With SCAN+rVV10, we obtain for trigonal Mo1 S3 Se1 Ta1 [P3m1, trigonal] a cell volume per atom of 19.4 Å3/atom.
Calculations on tetragonal B1 Cu1 Ga1 Na1 O4 [I$\bar{4}$, tetragonal] with DFT (r2SCAN) yield an electron effective mass of 0.40 m0.
Calculations on orthorhombic Al2 As4 B1 Ga1 [Pmm2, orthorhombic] with PET-OMat-S (machine-learned potential) yield a Debye characteristic temperature from elastic data of 398.3 K.
Calculations on monoclinic Ag1 K1 Mg1 S2 [P2/c, monoclinic] with AM05 yield an E$_f$ of -0.92 eV per atom.
Calculations on orthorhombic B2 N1 P1 [Pmn2$_1$, orthorhombic] with DFT-PBEsol yield a G$_{VRH}$ of 204.4 GPa, a Young's modulus (Voigt–Reuss–Hill average) of 472.1 GPa, a ν$_H$ of 0.155, a calculated Vickers hardness (empirical relation) of 30.86 GPa and a longitudinal wave velocity of the polycrystalline aggregate of 12.44 km/s.
With r2SCAN+D3(BJ), we obtain for trigonal Al2 Mg2 Se3 Te2 [P$\bar{3}$m1, trigonal] a cell volume per atom of 25.8 Å3/atom.
Calculations on K2TiTeO6 [Fm-3m] with DFT-PBEsol (remark: doubtful: two programs disagree under PBEsol) yield a median optical transition energy of 5.575 eV.
With SevenNet-l3i5 (machine-learned potential), we obtain for tetragonal Ca1 H4 K1 Rb1 [I4mm, tetragonal] (+5.4% shear strain between [001] and [100]) a strain energy per atom of 2.525 meV atom⁻¹ and a shearing stress (τ) of 0.715 GPa.
Calculations on tetragonal Rh1 Ti2 [I4/mmm, tetragonal] (-2% uniaxial strain along [001]) with DFT (r2SCAN) yield a cell volume per atom of 15.1 Å3/atom.
With PET-OMat-S (machine-learned potential), we obtain for hexagonal In1 Ni1 Ti1 [P6$_3$/mmc, hexagonal] (remark: without LO-TO splitting) a highest-frequency Γ mode without LO–TO splitting of 274 cm^-1.
Calculations on rhombohedral Al4 As2 Ga1 P3 [R3m, rhombohedral] with DFT (r2SCAN) yield an a of 3.929 Å, a c-axis length of 48.09 Å, a density ρ of 3.258 g/cm³ and an average nearest-neighbor distance of 2.392 Å.
With DFT (r2SCAN), we obtain for tetragonal Ca1 S4 Sr3 [P4/mmm, tetragonal] (-1.5% biaxial strain in the (100) plane) (remark: without LO-TO splitting) a highest-frequency Γ mode without LO–TO splitting of 296 cm^-1.
With DFT-PBEsol, we obtain for tetragonal S4 Si1 Sn1 [I$\bar{4}$, tetragonal] a lattice thermal conductivity at 300 K, averaged over x, y and z of 3.473 W m⁻¹ K⁻¹, a phonon thermal conductivity perpendicular to the c-axis at 300 K of 3.090 W m⁻¹ K⁻¹, a lattice thermal conductivity in the c direction at 300 K of 4.239 W m⁻¹ K⁻¹ and an average lattice thermal conductivity of the isotopically pure crystal at 300 K of 3.524 W m⁻¹ K⁻¹.
With HSE06+D3, we obtain for trigonal Cl6 Mo1 [P$\bar{3}$1m, trigonal] (at 2 GPa) a cell volume per atom of 23.2 Å3/atom.
Calculations on tetragonal Ca1 Sn1 Te2 [P4/mmm, tetragonal] with PET-MAD-S 1.6 (machine-learned potential) yield a G$_{VRH}$ of 24.59 GPa, a Young's modulus (Voigt–Reuss–Hill average) of 61.60 GPa, a single-crystal elastic constant C11 of 73.35 GPa, a single-crystal elastic constant C12 of 39.48 GPa, a single-crystal elastic constant C13 of 11.29 GPa and a single-crystal elastic constant C33 of 102.8 GPa.
With DFT (r2SCAN), we obtain for rhombohedral Cd1 Se1 Te4 Zn4 [R3m, rhombohedral] (+1.2% biaxial strain in the (10-10) plane) a lowest Γ-point phonon frequency excluding acoustic modes (imaginary reported as negative) of 26.87 cm^-1.
With DFT-PBEsol, we obtain for orthorhombic Al4 As3 Bi1 [Amm2, orthorhombic] a lowest Γ-point phonon frequency excluding acoustic modes (imaginary reported as negative) of 35.62 cm^-1.
With DFT (r2SCAN), we obtain for rhombohedral Si5 Sn3 [R3m, rhombohedral] (at 2 GPa) an a of 4.114 Å, a c-axis length of 40.44 Å, a density ρ of 4.173 g/cm³, an average nearest-neighbor distance of 2.482 Å, a shortest bond length from Sn to its first coordination sphere of 2.544 Å and a d$_{max}$ from Sn to its first coordination shell of 2.588 Å.
Calculations on cubic Ga1 Ge1 Li1 [F$\bar{4}$3m, cubic] with hybrid DFT (HSE06) yield a theoretical energy gap of 0.42 eV.
With DFT-PBEsol, we obtain for tetragonal Cu1 O1 P1 Pd1 [P4/nmm, tetragonal] a N(E) within ~0.2 eV of E$_F$ of 0.606 states/eV per atom, a G$_{VRH}$ of 21.64 GPa, a Young's modulus (Voigt–Reuss–Hill average) of 61.12 GPa, a single-crystal elastic constant C11 of 176.5 GPa, a single-crystal elastic constant C12 of 133.2 GPa and a single-crystal elastic constant C13 of 80.77 GPa.
With PBEsol+D3, we obtain for tetragonal Bi1 Mg1 Rb1 [P4/nmm, tetragonal] a cell volume per atom of 34.2 Å3/atom.
Calculations on trigonal Hg1 Mg2 S4 Zn1 [P3m1, trigonal] with DFT (r2SCAN) yield a cell volume per atom of 22.7 Å3/atom.
Calculations on rhombohedral Al4 Ge2 La1 Ni1 [R$\bar{3}$m, rhombohedral] (-1% biaxial strain in the (0001) plane) with vdW-DF-C09 yield a N(E) within ~0.2 eV of E$_F$ of 0.229 states/eV per atom.
With DFT (LDA), we obtain for trigonal C3 Ta1 Ti2 [P$\bar{3}$m1, trigonal] a theoretical energy gap of 0.00 eV.
With evGW@r2SCAN, we obtain for orthorhombic Ag1 S3 Sc1 Sr1 [Cmcm, orthorhombic] a theoretical direct band gap of 3.455 eV.
Calculations on tetragonal Bi1 K1 Na2 O4 [I$\bar{4}$2m, tetragonal] with PET-OMAD-S (machine-learned potential) yield a G$_{VRH}$ of 13.38 GPa, a Young's modulus (Voigt–Reuss–Hill average) of 35.55 GPa, a single-crystal elastic constant C11 of 84.60 GPa, a single-crystal elastic constant C12 of 23.99 GPa, a single-crystal elastic constant C13 of 24.50 GPa and a single-crystal elastic constant C33 of 32.16 GPa.
Calculations on tetragonal O6 Sc1 Sr2 Ta1 [P4/mmm, tetragonal] (on the lattice of Ba2ScTaO6) with hybrid DFT (HSE06) yield an average nearest-neighbor distance of 2.181 Å and a mean bond length between the Sr site and its 12 nearest neighbours of 2.911 Å.
With DFT-PBEsol, we obtain for rhombohedral Cd2 S1 Te1 [R3m, rhombohedral] (remark: without LO-TO splitting) a highest-frequency Γ mode without LO–TO splitting of 258 cm^-1.
Calculations on tetragonal Al1 C2 Zr1 [P4/mmm, tetragonal] with DFT (r2SCAN) yield a N(E) within ~0.2 eV of E$_F$ of 0.605 states/eV per atom, a mean carrier speed at the Fermi energy of 4.562 10⁵ m/s, a directionally averaged bare plasma frequency of 5.745 eV, a ħω_p,ab of 4.522 eV, an unscreened plasma frequency along c of 7.622 eV and a direction-averaged ρλ of 7.731 10⁻¹⁶ Ω m².
With TPSSh, we obtain for RbLiCdS2 [P3m1] (on the lattice of CsLiCdS2) a theoretical direct band gap of 2.366 eV.
Calculations on tetragonal Cu1 Ge2 Mn1 Y1 [I$\bar{4}$m2, tetragonal] with HISS yield a single-crystal elastic constant C13 of 59.68 GPa, a single-crystal elastic constant C33 of 158.0 GPa, a single-crystal elastic constant C44 of 52.99 GPa, a highest spin moment of any atom of 4.215 μB, a ν$_H$ of 0.255 and a longitudinal wave velocity of the polycrystalline aggregate of 4.968 km/s.
With DFT-PBEsol, we obtain for tetragonal Ge1 S1 Sc1 [P4/nmm, tetragonal] (on the lattice of YGeS) a N(E) within ~0.2 eV of E$_F$ of 0.364 states/eV per atom, a directionally averaged bare plasma frequency of 5.374 eV, a ħω_p,ab of 6.474 eV, an unscreened plasma frequency along c of 1.681 eV, a direction-averaged ρλ of 15.24 10⁻¹⁶ Ω m² and a basal-plane ρλ of 10.90 10⁻¹⁶ Ω m².